Calculated properties

Crystal	System	Method	Remark	Result
iPrOH adsorbed on amorphous SiO2 with 4.1 OH per nm²	non-dissociative adsorption, θ = 0.69 nm⁻²	r2SCAN+rVV10	one small patch, and a learned potential made the glass; the surface is metastable, as it has a lower form	shortest hydrogen bond (O-H···O, from the surface's H to the acceptor) 1.59 Å; largest change in C-O bond length on adsorption 0.018 Å; largest change in O-H bond length on adsorption 0.011 Å
GeBr4-adsorbed hydroxylated α-Al2O3 (0001) surface, 15.3 bridging OH groups/nm²	non-dissociative adsorption, θ = 0.73 nm⁻²	r2SCAN+rVV10	-	shortest hydrogen bond (O-H···Br, from the surface's H to the acceptor) 2.64 Å; largest change in Br-Ge bond length on adsorption 0.010 Å